DFT results

At the r2SCAN on rescaled PBEsol geometries level, a free-standing 2.11 nm diameter [100] nanowire of CoAl (Pm-3m) (88 atoms per repeat, as Al44Co44, 300 K, current along the wire) (remark: not checked against measurements; another spin state competes) shows a ballistic conductance of 23.0 G₀, a ballistic conductance per cross-sectional area of 0.510 ×10¹⁵ S/m², a ratio to the bulk's ballistic conductance per area of 1.22, a ratio to the bulk's conductivity (at the same constant relaxation time) of 1.06 and a share of the ballistic conductance in the majority spin channel of 55 %.
At the RPBE on rescaled r2SCAN geometries level, a freestanding [110]-oriented nanowire, 0.84 nm in diameter, of Ta2Si (I4/mcm) (30 atoms per repeat, as Ta20Si10, 300 K, current along the wire) (remark: not checked against measurements; partly reconstructed from the ideal cut) shows a ballistic conductance of 1.89 G₀, a ballistic conductance per cross-sectional area of 0.261 ×10¹⁵ S/m², a ratio to the bulk's ballistic conductance per area of 0.656, a ratio to the bulk's conductivity (at the same constant relaxation time) of 0.356 and a share of the ballistic conductance in the majority spin channel of 41 %.
At the PBEsol on rescaled r2SCAN geometries level, a free-standing 0.43 nm diameter [110] nanowire of Mo3Si (Pm-3n) (7 atoms per repeat, as Mo5Si2, 300 K, current along the wire) (remark: not checked against measurements; functionals differ widely on its moments; gapped, so only thermal carriers conduct and the value is very unsure) shows a ballistic conductance of 0.000 G₀, a ballistic conductance per cross-sectional area of 0.000 ×10¹⁵ S/m², a ratio to the bulk's ballistic conductance per area of 0.000 and a ratio to the bulk's conductivity (at the same constant relaxation time) of 0.000.
According to PBEsol on rescaled r2SCAN geometries, a freestanding [110]-oriented nanowire, 2.15 nm in diameter, of Ir (Fm-3m) (69 atoms per repeat, 300 K, current along the wire) (remark: not checked against measurements) has a ballistic conductance of 69.6 G₀, a ballistic conductance per cross-sectional area of 1.50 ×10¹⁵ S/m², a ratio to the bulk's ballistic conductance per area of 0.736 and a ratio to the bulk's conductivity (at the same constant relaxation time) of 0.465.
At the r2SCAN level, a freestanding [110]-oriented nanowire, 1.36 nm in diameter, of ScAl (Pm-3m) (36 atoms per repeat, as Al18Sc18, 300 K, current along the wire) (remark: not checked against measurements; magnetic here, unlike the bulk, perhaps spuriously; functionals differ widely on its moments) shows a ballistic conductance of 3.27 G₀, a ballistic conductance per cross-sectional area of 0.175 ×10¹⁵ S/m², a ratio to the bulk's ballistic conductance per area of 0.453, a ratio to the bulk's conductivity (at the same constant relaxation time) of 0.207 and a share of the ballistic conductance in the majority spin channel of 56 %.
At the RPBE on rescaled r2SCAN geometries level, a freestanding [100]-oriented nanowire, 0.87 nm in diameter, of Ru2Si (Pnma) (24 atoms per repeat, as Ru16Si8, 300 K, current along the wire) (remark: not checked against measurements; partly reconstructed from the ideal cut) shows a ballistic conductance of 2.58 G₀, a ballistic conductance per cross-sectional area of 0.331 ×10¹⁵ S/m², a ratio to the bulk's ballistic conductance per area of 0.661 and a ratio to the bulk's conductivity (at the same constant relaxation time) of 0.668.
At the r2SCAN level, a freestanding [0001]-oriented nanowire, 0.82 nm in diameter, of Al3Ir (P63/mmc) (27 atoms per repeat, as Al20Ir7, 300 K, current along the wire) (remark: not checked against measurements; partly reconstructed from the ideal cut) shows a ballistic conductance of 2.14 G₀, a ballistic conductance per cross-sectional area of 0.311 ×10¹⁵ S/m², a ratio to the bulk's ballistic conductance per area of 0.935 and a ratio to the bulk's conductivity (at the same constant relaxation time) of 0.761.
According to RPBE on rescaled r2SCAN geometries, a free-standing 0.84 nm diameter [0001] nanowire of Ni2Al3 (P-3m1) (20 atoms per repeat, as Al12Ni8, 300 K, current along the wire) (remark: not checked against measurements) has a ballistic conductance of 7.34 G₀, a ballistic conductance per cross-sectional area of 0.991 ×10¹⁵ S/m², a ratio to the bulk's ballistic conductance per area of 2.21 and a ratio to the bulk's conductivity (at the same constant relaxation time) of 1.16.
At the r2SCAN level, a freestanding [0001]-oriented nanowire, 0.46 nm in diameter, of Re (P63/mmc) (5 atoms per repeat, 300 K, current along the wire) (remark: not checked against measurements; the relaxation wasn't fully converged; magnetic here, unlike the bulk, perhaps spuriously; gapped, so only thermal carriers conduct and the value is very unsure; a lower magnetic state may have been missed) shows a ballistic conductance of 0.129 G₀, a ballistic conductance per cross-sectional area of 0.0609 ×10¹⁵ S/m², a ratio to the bulk's ballistic conductance per area of 0.0403 and a ratio to the bulk's conductivity (at the same constant relaxation time) of 0.0084.
At the PBEsol + non-self-consistent spin-orbit coupling on rescaled r2SCAN geometries level, a free-standing 1.17 nm diameter [100] nanowire of AuAl2 (Fm-3m) (36 atoms per repeat, as Al24Au12, 300 K, current along the wire) (remark: not checked against measurements; partly reconstructed from the ideal cut) shows a ballistic conductance of 6.73 G₀, a ballistic conductance per cross-sectional area of 0.482 ×10¹⁵ S/m², a ratio to the bulk's ballistic conductance per area of 0.729 and a ratio to the bulk's conductivity (at the same constant relaxation time) of 0.251.
According to PBEsol + non-self-consistent spin-orbit coupling on rescaled r2SCAN geometries, a freestanding [110]-oriented nanowire, 0.86 nm in diameter, of Nb3Al (Pm-3n) (24 atoms per repeat, as Al6Nb18, 300 K, current along the wire) (remark: not checked against measurements; functionals differ widely on its moments; run without spin, though it may be magnetic) has a ballistic conductance (Fermi level shifted by -0.2 eV) of 1.44 G₀, a ballistic conductance (Fermi level shifted by -0.1 eV) of 1.29 G₀, a ballistic conductance (Fermi level shifted by +0.1 eV) of 1.18 G₀ and a ballistic conductance (Fermi level shifted by +0.2 eV) of 0.801 G₀.
At the r2SCAN level, a free-standing 0.74 nm diameter [100] nanowire of TaN (Fm-3m) (18 atoms per repeat, as Ta9N9, 300 K, current along the wire) (remark: not checked against measurements) shows a ballistic conductance of 5.99 G₀, a ballistic conductance per cross-sectional area of 1.07 ×10¹⁵ S/m², a ratio to the bulk's ballistic conductance per area of 0.718 and a ratio to the bulk's conductivity (at the same constant relaxation time) of 0.587.
At the r2SCAN level, a freestanding [110]-oriented nanowire, 0.97 nm in diameter, of OsSi (Pm-3m) (24 atoms per repeat, as Os12Si12, 300 K, current along the wire) (remark: not checked against measurements) shows a ballistic conductance (Fermi level shifted by -0.2 eV) of 6.43 G₀, a ballistic conductance (Fermi level shifted by -0.1 eV) of 6.94 G₀, a ballistic conductance (Fermi level shifted by +0.1 eV) of 6.86 G₀ and a ballistic conductance (Fermi level shifted by +0.2 eV) of 6.26 G₀.
At the r2SCAN level, a freestanding [100]-oriented nanowire, 0.93 nm in diameter, of W2N (I41/amd) (24 atoms per repeat, as W16N8, 300 K, current along the wire) (remark: not checked against measurements) shows a ballistic conductance of 4.10 G₀, a ballistic conductance per cross-sectional area of 0.471 ×10¹⁵ S/m², a ratio to the bulk's ballistic conductance per area of 0.536 and a ratio to the bulk's conductivity (at the same constant relaxation time) of 0.426.
At the r2SCAN level, a freestanding [001]-oriented nanowire, 0.42 nm in diameter, of ZrSi2 (Cmcm) (3 atoms per repeat, as ZrSi2, 300 K, current along the wire) (remark: not checked against measurements; magnetic here, unlike the bulk, perhaps spuriously; another spin state competes) shows a ballistic conductance of 1.42 G₀, a ballistic conductance per cross-sectional area of 0.802 ×10¹⁵ S/m², a ratio to the bulk's ballistic conductance per area of 2.14, a ratio to the bulk's conductivity (at the same constant relaxation time) of 1.48 and a share of the ballistic conductance in the majority spin channel of 65 %.
At the PBEsol on rescaled r2SCAN geometries level, a freestanding [0001]-oriented nanowire, 1.01 nm in diameter, of NbSi2 (P6222) (36 atoms per repeat, as Nb12Si24, 300 K, current along the wire) (remark: not checked against measurements; partly reconstructed from the ideal cut; functionals differ widely on its moments; its moments gain little, and may vanish with more k-points) shows a ballistic conductance of 3.37 G₀, a ballistic conductance per cross-sectional area of 0.329 ×10¹⁵ S/m², a ratio to the bulk's ballistic conductance per area of 0.937 and a ratio to the bulk's conductivity (at the same constant relaxation time) of 0.312.
According to RPBE on rescaled r2SCAN geometries, a freestanding [010]-oriented nanowire, 1.05 nm in diameter, of IrSi (Pnma) (20 atoms per repeat, as Ir10Si10, 300 K, current along the wire) (remark: not checked against measurements; functionals differ widely on its moments; its moments gain little, and may vanish with more k-points) has a ballistic conductance of 5.38 G₀, a ballistic conductance per cross-sectional area of 0.470 ×10¹⁵ S/m², a ratio to the bulk's ballistic conductance per area of 0.695 and a ratio to the bulk's conductivity (at the same constant relaxation time) of 0.304.
At the RPBE on rescaled r2SCAN geometries level, a freestanding [001]-oriented nanowire, 0.77 nm in diameter, of Pt2Si (I4/mmm) (18 atoms per repeat, as Pt12Si6, 300 K, current along the wire) (remark: not checked against measurements; run without spin, though it may be magnetic) shows a ballistic conductance (Fermi level shifted by -0.2 eV) of 0.240 G₀, a ballistic conductance (Fermi level shifted by -0.1 eV) of 1.79 G₀, a ballistic conductance (Fermi level shifted by +0.1 eV) of 2.78 G₀ and a ballistic conductance (Fermi level shifted by +0.2 eV) of 1.66 G₀.
At the PBEsol + non-self-consistent spin-orbit coupling on rescaled r2SCAN geometries level, a free-standing 1.15 nm diameter [100] nanowire of Al3Zr (I4/mmm) (D023 structure, 24 atoms per repeat, as Al18Zr6, 300 K, current along the wire) (remark: not checked against measurements; functionals differ widely on its moments) shows a ballistic conductance (Fermi level shifted by -0.2 eV) of 3.89 G₀, a ballistic conductance (Fermi level shifted by -0.1 eV) of 2.75 G₀, a ballistic conductance (Fermi level shifted by +0.1 eV) of 3.80 G₀ and a ballistic conductance (Fermi level shifted by +0.2 eV) of 4.78 G₀.